Crystal & Theory & Remark & Result \\
\hline
one Co atom on free-standing monolayer 1H-MoSe2 with two Se vacancies, one in each face and as close as they can be & RPBE on r2SCAN+rVV10 geometries & not checked against measurements; assumes that the spin changes freely; leaving the opening costs more & energy barrier for passing through the monolayer from the landing site 1.11 eV \\
one Pb atom on a perfect, vacancy-free 1H-WSe$_{2}$ ML sheet (freestanding) & rev-vdW-DF2 on r2SCAN+rVV10 geometries & not checked against measurements; assumes that the spin changes freely & energy barrier for passing through the monolayer from the landing site 6.22 eV \\
V (single atom) / free-standing pristine 1L InSe & r2SCAN+rVV10 & not checked against measurements; a trap on the path costs more to leave; the highest hop lies on one face, not in the crossing & energy barrier for passing through the monolayer from the landing site 0.15 eV \\
Pt (single atom) / free-standing pristine 1L InSe & HSE06+rVV10 on r2SCAN+rVV10 geometries & not checked against measurements; a trap on the path costs more to leave & energy barrier for passing through the monolayer from the landing site 0.64 eV \\
one Ir atom on free-standing graphene with a single C vacancy under 2% biaxial tensile strain & HSE06+rVV10 on r2SCAN+rVV10 geometries & not checked against measurements; the saddle is unconfirmed; leaving the opening costs more & energy barrier for passing through the monolayer from the landing site 2.60 eV \\
single Li atom on suspended h-BN monolayer with a tetravacancy centred on one N whose 6 edge atoms are each terminated by one H & HSE06+rVV10 on r2SCAN+rVV10 geometries & not checked against measurements & energy barrier for passing through the monolayer from the landing site 0.57 eV \\
Sb adatom on free-standing 1H-MoSe$_{2}$ monolayer with a MoSe_6 vacancy, one Mo removed with all six nearest Se & r2SCAN+rVV10 & not checked against measurements; the empty opening is metastable; the atom falls into the opening, which then holds it; leaving the opening costs more & energy barrier for passing through the monolayer from the landing site 0.00 eV \\
single Zn atom on free-standing graphene with a V4 pore formed by removing a C atom together with its three nearest neighbours, 6 rim atoms each capped by one H & RPBE on r2SCAN+rVV10 geometries & not checked against measurements & energy barrier for passing through the monolayer from the landing site 1.66 eV \\
one Nb atom on a perfect, vacancy-free 1H-MoS$_{2}$ ML sheet (freestanding) & RPBE on r2SCAN+rVV10 geometries & not checked against measurements; a trap on the path costs more to leave; assumes that the spin changes freely & energy barrier for passing through the monolayer from the landing site 2.37 eV \\
Au adatom on freestanding h-BN monolayer with a one-ring, six-atom pore, 6 rim atoms each bonded to one H & r2SCAN+rVV10 & not checked against measurements & energy barrier for passing through the monolayer from the landing site 0.72 eV \\
one Al atom on free-standing graphene with a four-atom hole (one C and its three neighbours) & r2SCAN+rVV10 & not checked against measurements; leaving the opening costs more & energy barrier for passing through the monolayer from the landing site 0.69 eV; energy barrier for passing through the monolayer from its lowest-energy site 0.76 eV \\
one Sn atom on free-standing monolayer 1T-HfS2 with one S vacancy in the upper face & rev-vdW-DF2 on r2SCAN+rVV10 geometries & not checked against measurements; assumes that the spin changes freely & through-sheet diffusion barrier from above, starting at the landing site 3.83 eV; penetration barrier from below, relative to the landing site 2.68 eV \\
one titanium atom on an unsupported, defect-free monolayer of 1T-PtS$_{2}$ & r2SCAN+rVV10 & not checked against measurements; may not be converged; a trap on the path costs more to leave & energy barrier for passing through the monolayer from the landing site 0.47 eV \\
one Ni atom on free-standing monolayer 1H-MoSe2 with two neighbouring empty Se columns & r2SCAN+rVV10 & not checked against measurements; leaving the opening costs more & energy barrier for passing through the monolayer from the landing site 0.46 eV \\
one Hf atom on unsupported monolayer h-BN with one missing B atom & RPBE on r2SCAN+rVV10 geometries & not checked against measurements; leaving the opening costs more & energy barrier for passing through the monolayer from the landing site 2.06 eV \\
one Zn atom on free-standing monolayer 1H-TaS2 with one S vacancy in the upper face & rev-vdW-DF2 & not checked against measurements & through-sheet diffusion barrier from above, starting at the landing site 3.61 eV; penetration barrier from below, relative to the landing site 2.85 eV \\